Relaxed structures from a DFT study of C on P's site at the Ga core of the Lomer edge dislocation in GaP (F-43m)

They can include metastable forms and reference structures, such as a clean host or a free molecule. Learned potentials proposed many of the starting structures, and made any amorphous part.

The defect in the dipole's cell (CGa280P279, charge +1), relaxed in r2SCAN:
560
Lattice="19.1433 -19.3605 -1.9294 19.1434 19.3605 1.9258 0 0 15.4207" pbc="T T T"
P 10.207 -5.13 -0.077
Ga 19.166 -17.298 -0.001
P 17.363 -15.864 -0.002
P 21.184 -15.919 -0.002
Ga 19.651 -11.769 -0.002
Ga 23.493 -11.805 -0.001
Ga 15.893 -11.653 -0.008
Ga 12.144 -11.502 -0.003
P 25.49 -10.455 -0.002
P 21.591 -10.389 -0.003
P 10.207 -10.252 -0.002
P 17.815 -10.334 -0.003
P 14.062 -10.237 -0.017
Ga 8.32 -6.423 -0.013
Ga 12.094 -6.422 -0.014
Ga 15.872 -6.316 -0.003
Ga 19.595 -6.226 -0.002
Ga 23.451 -6.208 -0.002
Ga 27.379 -6.123 -0.002
Ga 31.323 -6.123 -0.003
P 6.467 -5.038 0.005
P 13.947 -5.038 0.004
P 17.657 -4.845 0.001
P 21.468 -4.828 -0.002
P 25.354 -4.769 -0.003
P 33.347 -4.77 -0.003
P 29.351 -4.655 -0.003
Ga 9.002 -1.198 0.017
Ga 11.412 -1.199 0.017
Ga 5.314 -0.794 0.008
Ga 15.099 -0.794 0.007
Ga 1.463 -0.715 0.001
Ga 18.951 -0.715 -0.001
Ga 22.833 -0.669 -0.002
Ga 35.868 -0.669 -0.003
Ga 26.783 -0.573 -0.003
Ga 31.918 -0.573 -0.003
P 18.785 -18.644 1.926
Ga 21.394 -14.551 1.925
Ga 17.577 -14.499 1.923
P 23.409 -13.206 1.925
P 19.541 -13.137 1.925
P 15.83 -12.983 1.921
Ga 10.207 -8.966 1.927
Ga 14.059 -8.962 1.922
Ga 17.822 -8.997 1.925
Ga 21.599 -8.999 1.925
Ga 25.484 -9.021 1.925
Ga 29.351 -9.027 1.925
P 8.28 -7.695 1.925
P 12.134 -7.695 1.924
P 15.944 -7.625 1.927
P 19.69 -7.593 1.926
P 23.53 -7.612 1.925
P 27.417 -7.561 1.925
Ga 10.207 -3.894 1.893
Ga 6.569 -3.723 1.926
Ga 13.845 -3.723 1.925
Ga 17.472 -3.486 1.927
Ga 21.289 -3.453 1.926
Ga 25.225 -3.371 1.925
Ga 33.477 -3.371 1.925
Ga 29.351 -3.222 1.925
P 8.45 -2.441 1.929
P 11.964 -2.441 1.93
P 4.915 -2.133 1.929
P 15.499 -2.132 1.928
P 19.286 -2.064 1.927
P 23.145 -2.031 1.926
P 35.556 -2.031 1.924
P 27.152 -1.926 1.925
P 31.549 -1.926 1.925
Ga 7.866 1.829 1.931
Ga 12.548 1.829 1.931
Ga 3.884 2.014 1.93
Ga 16.53 2.014 1.928
Ga 20.392 2.062 1.926
Ga 24.176 2.121 1.925
Ga 34.525 2.121 1.924
Ga 27.701 2.578 1.925
Ga 31 2.578 1.925
P 10.207 2.985 1.927
P 5.995 3.324 1.924
P 14.419 3.324 1.924
P 18.373 3.441 1.926
P 22.195 3.496 1.926
P 25.758 3.774 1.925
P 32.943 3.774 1.924
P 29.35 4.124 1.925
Ga 8.268 7.424 1.93
Ga 12.146 7.424 1.929
Ga 16.065 7.555 1.927
Ga 19.906 7.591 1.925
Ga 23.665 7.707 1.919
Ga 27.413 7.858 1.923
P 10.207 8.886 1.928
P 14.067 8.906 1.927
P 17.966 8.971 1.926
P 21.742 9.027 1.924
P 25.495 9.124 1.909
Ga 23.686 13.045 1.924
Ga 19.963 13.135 1.926
Ga 16.107 13.152 1.926
P 18.09 14.533 1.926
P 21.9 14.515 1.929
P 23.728 6.378 3.848
Ga 25.498 10.399 3.849
Ga 19.164 -17.295 3.853
P 17.361 -15.859 3.853
P 21.184 -15.918 3.853
Ga 19.654 -11.77 3.853
Ga 23.494 -11.806 3.851
Ga 15.902 -11.664 3.854
Ga 12.146 -11.505 3.854
P 25.491 -10.455 3.852
P 21.594 -10.39 3.852
P 10.207 -10.254 3.854
P 14.072 -10.251 3.854
P 17.818 -10.335 3.853
Ga 8.301 -6.413 3.855
Ga 12.113 -6.413 3.854
Ga 15.872 -6.312 3.854
Ga 19.595 -6.224 3.853
Ga 23.451 -6.208 3.853
Ga 27.379 -6.123 3.852
Ga 31.322 -6.123 3.852
P 10.207 -5.149 3.854
P 6.46 -5.027 3.854
P 13.954 -5.027 3.854
P 17.658 -4.842 3.853
P 21.469 -4.828 3.853
P 25.355 -4.77 3.853
P 33.346 -4.77 3.852
P 29.351 -4.654 3.852
Ga 8.998 -1.196 3.854
Ga 11.416 -1.196 3.854
Ga 5.319 -0.792 3.855
Ga 15.094 -0.792 3.854
Ga 1.463 -0.713 3.856
Ga 18.951 -0.713 3.854
Ga 22.834 -0.668 3.853
Ga 35.868 -0.668 3.852
Ga 26.784 -0.573 3.853
Ga 31.918 -0.572 3.852
P 7.428 0.507 3.854
P 12.986 0.507 3.854
P 3.518 0.666 3.855
P 16.895 0.666 3.854
P 20.772 0.717 3.854
P 24.658 0.788 3.853
P 34.044 0.788 3.852
P 28.23 1.298 3.853
P 30.471 1.298 3.853
Ga 10.207 4.458 3.854
Ga 6.156 4.711 3.854
Ga 14.259 4.711 3.854
Ga 18.163 4.81 3.853
Ga 21.981 4.862 3.851
Ga 25.66 5.097 3.852
Ga 33.041 5.096 3.851
Ga 29.351 5.373 3.851
P 8.248 5.971 3.854
P 12.166 5.971 3.854
P 16.148 6.154 3.854
P 20.016 6.223 3.853
P 27.417 6.577 3.851
P 31.284 6.577 3.851
Ga 14.074 10.339 3.854
Ga 17.959 10.361 3.854
Ga 21.736 10.364 3.852
P 16.028 11.748 3.854
P 23.613 11.735 3.853
P 12.141 11.8 3.854
P 19.868 11.768 3.854
Ga 18.269 15.908 3.854
Ga 22.085 15.874 3.854
P 20.271 17.297 3.854
P 18.786 -18.644 5.78
Ga 17.576 -14.498 5.783
Ga 21.394 -14.549 5.779
P 23.406 -13.202 5.78
P 19.541 -13.136 5.781
P 15.83 -12.982 5.786
Ga 10.207 -8.966 5.782
Ga 14.059 -8.962 5.785
Ga 17.822 -8.997 5.782
Ga 21.599 -9 5.78
Ga 25.485 -9.022 5.779
Ga 29.351 -9.028 5.779
P 8.28 -7.696 5.784
P 12.134 -7.695 5.784
P 15.944 -7.626 5.781
P 19.69 -7.593 5.78
P 23.53 -7.613 5.78
P 27.417 -7.561 5.78
Ga 10.207 -3.894 5.815
Ga 6.569 -3.723 5.783
Ga 13.845 -3.723 5.782
Ga 17.472 -3.486 5.78
Ga 21.289 -3.453 5.78
Ga 25.225 -3.371 5.78
Ga 33.477 -3.371 5.78
Ga 29.351 -3.222 5.78
P 8.45 -2.441 5.779
P 11.964 -2.441 5.779
P 4.915 -2.133 5.78
P 15.499 -2.132 5.779
P 19.286 -2.064 5.78
P 23.145 -2.032 5.781
P 35.556 -2.031 5.779
P 27.152 -1.926 5.78
P 31.549 -1.926 5.78
Ga 7.866 1.829 5.777
Ga 12.549 1.829 5.777
Ga 3.884 2.015 5.78
Ga 16.531 2.015 5.779
Ga 20.394 2.065 5.78
Ga 24.176 2.122 5.781
Ga 34.525 2.123 5.779
Ga 27.701 2.58 5.78
Ga 31 2.58 5.78
P 10.207 2.985 5.781
P 5.995 3.324 5.785
P 14.419 3.324 5.784
P 18.374 3.442 5.781
P 22.196 3.501 5.781
P 25.757 3.776 5.78
P 32.943 3.775 5.78
P 29.35 4.127 5.78
Ga 8.269 7.423 5.779
Ga 12.146 7.423 5.779
Ga 16.063 7.555 5.78
Ga 19.904 7.591 5.781
Ga 23.656 7.697 5.78
Ga 27.412 7.856 5.78
P 10.207 8.886 5.781
P 14.066 8.905 5.781
P 17.964 8.97 5.781
P 21.74 9.026 5.78
P 25.485 9.109 5.78
Ga 23.685 13.049 5.781
Ga 19.962 13.137 5.781
Ga 16.107 13.152 5.782
P 18.088 14.533 5.781
P 21.899 14.518 5.781
Ga 19.166 -17.298 7.707
P 17.364 -15.863 7.708
P 21.185 -15.917 7.707
Ga 19.652 -11.769 7.709
Ga 23.493 -11.804 7.708
Ga 15.893 -11.653 7.716
Ga 12.144 -11.502 7.711
P 25.491 -10.455 7.708
P 21.591 -10.389 7.709
P 10.207 -10.252 7.71
P 17.815 -10.334 7.71
P 14.062 -10.237 7.725
Ga 8.32 -6.423 7.722
Ga 12.094 -6.422 7.722
Ga 15.872 -6.316 7.71
Ga 19.595 -6.226 7.708
Ga 23.451 -6.208 7.708
Ga 27.379 -6.124 7.707
Ga 31.322 -6.124 7.707
P 6.467 -5.038 7.704
P 13.947 -5.038 7.704
P 17.657 -4.845 7.705
P 21.468 -4.828 7.708
P 25.354 -4.77 7.708
P 33.347 -4.77 7.707
P 29.351 -4.655 7.707
Ga 9.002 -1.198 7.691
Ga 11.412 -1.198 7.691
Ga 5.314 -0.794 7.702
Ga 15.1 -0.793 7.701
Ga 1.462 -0.714 7.709
Ga 18.952 -0.714 7.707
Ga 22.834 -0.669 7.708
Ga 35.868 -0.669 7.707
Ga 26.783 -0.573 7.708
Ga 31.918 -0.573 7.707
P 7.429 0.496 7.71
P 12.985 0.496 7.709
P 3.519 0.667 7.709
P 16.895 0.667 7.707
P 20.772 0.716 7.708
P 24.657 0.788 7.708
P 34.045 0.788 7.707
P 28.23 1.298 7.707
P 30.471 1.297 7.707
Ga 10.207 4.471 7.695
Ga 6.154 4.72 7.705
Ga 14.261 4.72 7.705
Ga 18.164 4.812 7.707
Ga 21.982 4.862 7.71
Ga 25.66 5.097 7.708
Ga 33.041 5.097 7.708
Ga 29.351 5.373 7.709
P 8.247 5.977 7.707
P 12.167 5.976 7.707
P 16.151 6.158 7.709
P 20.017 6.224 7.709
P 23.728 6.378 7.713
P 27.417 6.577 7.709
P 31.284 6.577 7.709
Ga 14.073 10.338 7.708
Ga 17.958 10.36 7.709
Ga 21.736 10.364 7.709
Ga 25.498 10.398 7.712
P 16.028 11.748 7.709
P 23.613 11.735 7.708
P 12.141 11.799 7.709
P 19.867 11.768 7.708
Ga 18.268 15.908 7.709
Ga 22.085 15.874 7.707
P 20.271 17.296 7.708
P 10.207 -5.13 7.785
P 18.781 -18.643 9.636
Ga 17.579 -14.502 9.636
Ga 21.396 -14.55 9.636
P 23.409 -13.204 9.636
P 19.542 -13.138 9.636
P 15.832 -12.988 9.637
Ga 10.207 -8.955 9.631
Ga 17.816 -8.995 9.638
Ga 21.596 -8.998 9.636
Ga 25.483 -9.022 9.636
Ga 29.351 -9.027 9.635
P 15.937 -7.625 9.638
P 19.684 -7.591 9.637
P 23.527 -7.612 9.636
P 27.416 -7.561 9.635
Ga 6.547 -3.757 9.644
Ga 13.867 -3.757 9.643
Ga 17.472 -3.496 9.634
Ga 21.287 -3.455 9.636
Ga 25.224 -3.372 9.635
Ga 33.478 -3.372 9.635
Ga 29.351 -3.223 9.635
P 8.51 -2.54 9.593
P 11.903 -2.541 9.594
P 4.92 -2.138 9.627
P 15.494 -2.138 9.626
P 19.282 -2.067 9.635
P 23.143 -2.033 9.636
P 35.558 -2.032 9.635
P 27.152 -1.927 9.635
P 31.549 -1.926 9.635
Ga 7.88 1.852 9.595
Ga 12.534 1.851 9.595
Ga 3.887 2.019 9.628
Ga 16.527 2.019 9.626
Ga 20.392 2.063 9.634
Ga 24.176 2.121 9.636
Ga 34.525 2.122 9.634
Ga 27.701 2.578 9.635
Ga 31 2.578 9.635
P 10.207 3.004 9.629
P 6 3.333 9.636
P 14.414 3.332 9.635
P 18.372 3.444 9.635
P 22.194 3.497 9.636
P 25.757 3.774 9.636
P 32.943 3.774 9.635
P 29.35 4.124 9.635
Ga 8.269 7.425 9.635
Ga 12.145 7.425 9.635
Ga 16.065 7.556 9.637
Ga 19.906 7.591 9.637
Ga 23.664 7.707 9.642
Ga 27.413 7.859 9.637
P 10.207 8.887 9.637
P 14.067 8.906 9.637
P 17.966 8.971 9.638
P 21.742 9.027 9.638
Ga 23.686 13.045 9.637
Ga 19.963 13.135 9.636
Ga 16.107 13.152 9.637
P 18.089 14.532 9.636
P 21.9 14.515 9.633
Ga 14.034 -8.934 9.656
P 8.303 -7.658 9.678
P 12.111 -7.658 9.677
P 25.495 9.124 9.652
Ga 10.207 -4.1 9.922
Ga 19.166 -17.298 11.565
P 17.364 -15.863 11.564
P 21.186 -15.917 11.564
Ga 19.653 -11.77 11.564
Ga 23.493 -11.804 11.564
Ga 15.899 -11.662 11.564
Ga 12.14 -11.501 11.564
P 25.491 -10.455 11.563
P 21.592 -10.389 11.563
P 14.069 -10.252 11.564
P 17.817 -10.336 11.564
P 10.207 -10.246 11.564
Ga 8.554 -6.271 11.565
Ga 11.859 -6.271 11.564
Ga 15.828 -6.314 11.564
Ga 19.576 -6.223 11.564
Ga 23.444 -6.208 11.563
Ga 27.377 -6.124 11.563
Ga 31.324 -6.124 11.563
C 10.207 -5.194 11.564
P 6.536 -5.059 11.565
P 13.878 -5.06 11.564
P 17.626 -4.848 11.564
P 21.456 -4.83 11.563
P 25.35 -4.77 11.563
P 33.351 -4.77 11.563
P 29.351 -4.655 11.563
Ga 8.391 -1.449 11.565
Ga 12.023 -1.449 11.565
Ga 5.238 -0.815 11.565
Ga 15.176 -0.814 11.564
Ga 1.45 -0.719 11.565
Ga 18.965 -0.719 11.564
Ga 22.836 -0.67 11.563
Ga 35.865 -0.669 11.562
Ga 26.784 -0.574 11.563
Ga 31.917 -0.573 11.562
P 7.404 0.579 11.565
P 13.01 0.578 11.564
P 3.498 0.686 11.565
P 16.916 0.686 11.564
P 20.776 0.718 11.563
P 24.658 0.787 11.563
P 34.043 0.788 11.562
P 28.23 1.297 11.562
P 30.471 1.297 11.562
Ga 10.207 4.472 11.565
Ga 6.158 4.72 11.565
Ga 14.257 4.72 11.565
Ga 18.162 4.811 11.564
Ga 21.979 4.859 11.564
Ga 25.661 5.096 11.563
Ga 33.04 5.096 11.563
Ga 29.351 5.37 11.563
P 8.248 5.977 11.565
P 12.166 5.977 11.565
P 16.149 6.157 11.564
P 20.016 6.222 11.564
P 23.725 6.373 11.564
P 27.418 6.575 11.564
P 31.283 6.575 11.563
Ga 14.075 10.339 11.565
Ga 17.962 10.362 11.565
Ga 21.742 10.365 11.565
Ga 25.524 10.427 11.583
P 16.03 11.748 11.565
P 23.62 11.736 11.565
P 12.142 11.799 11.565
P 19.873 11.769 11.565
Ga 18.271 15.906 11.564
Ga 22.085 15.864 11.561
P 20.275 17.294 11.562
Ga 10.207 -4.1 13.206
P 18.786 -18.645 13.491
Ga 17.578 -14.502 13.492
Ga 21.394 -14.549 13.493
P 23.407 -13.202 13.491
P 19.541 -13.137 13.491
P 15.832 -12.988 13.491
Ga 10.207 -8.955 13.498
Ga 17.816 -8.995 13.49
Ga 21.596 -8.999 13.49
Ga 25.483 -9.022 13.491
Ga 29.351 -9.028 13.492
Ga 14.034 -8.934 13.472
P 8.303 -7.658 13.452
P 12.111 -7.658 13.452
P 15.937 -7.625 13.49
P 19.685 -7.592 13.49
P 23.527 -7.612 13.491
P 27.416 -7.561 13.491
Ga 6.547 -3.757 13.486
Ga 13.867 -3.757 13.485
Ga 17.472 -3.496 13.493
Ga 21.287 -3.455 13.491
Ga 25.224 -3.372 13.49
Ga 33.478 -3.372 13.49
Ga 29.351 -3.223 13.49
P 8.51 -2.541 13.536
P 11.904 -2.541 13.536
P 4.92 -2.138 13.503
P 15.494 -2.138 13.502
P 19.282 -2.067 13.492
P 23.143 -2.033 13.491
P 35.558 -2.033 13.49
P 27.152 -1.927 13.49
P 31.55 -1.927 13.49
Ga 7.88 1.851 13.535
Ga 12.535 1.851 13.534
Ga 3.888 2.019 13.503
Ga 16.527 2.019 13.502
Ga 20.392 2.063 13.492
Ga 24.176 2.121 13.491
Ga 34.526 2.121 13.49
Ga 27.701 2.578 13.49
Ga 31 2.578 13.49
P 10.207 3.004 13.501
P 6.001 3.332 13.494
P 14.414 3.332 13.494
P 18.372 3.443 13.492
P 22.194 3.497 13.491
P 25.758 3.774 13.491
P 32.943 3.773 13.49
P 29.35 4.124 13.49
Ga 8.269 7.425 13.495
Ga 12.145 7.425 13.495
Ga 16.064 7.556 13.492
Ga 19.905 7.59 13.492
Ga 23.658 7.699 13.491
Ga 27.418 7.859 13.491
P 10.207 8.887 13.493
P 14.067 8.906 13.492
P 17.966 8.971 13.492
P 21.741 9.025 13.491
P 25.489 9.109 13.491
Ga 23.73 13.046 13.491
Ga 19.981 13.137 13.492
Ga 16.114 13.152 13.492
P 18.101 14.531 13.492
P 21.931 14.512 13.491
P 7.429 0.496 15.42
P 12.984 0.496 15.42
P 3.519 0.666 15.422
P 16.895 0.667 15.42
P 20.771 0.715 15.419
P 24.657 0.787 15.418
P 34.045 0.787 15.417
P 28.23 1.297 15.418
P 30.471 1.297 15.418
Ga 10.207 4.471 15.434
Ga 6.154 4.72 15.425
Ga 14.261 4.72 15.424
Ga 18.164 4.811 15.421
Ga 21.98 4.859 15.419
Ga 25.661 5.096 15.418
Ga 33.04 5.096 15.417
Ga 29.351 5.37 15.418
P 8.247 5.976 15.422
P 12.167 5.976 15.422
P 16.151 6.158 15.42
P 20.017 6.223 15.419
P 23.726 6.373 15.418
P 27.418 6.575 15.417
P 31.283 6.575 15.417
Ga 14.075 10.339 15.42
Ga 17.962 10.361 15.419
Ga 21.741 10.365 15.417
Ga 25.524 10.427 15.399
P 16.03 11.748 15.42
P 23.62 11.736 15.417
P 12.142 11.799 15.42
P 19.873 11.769 15.418
Ga 18.271 15.906 15.419
Ga 22.085 15.864 15.421
P 20.276 17.294 15.42
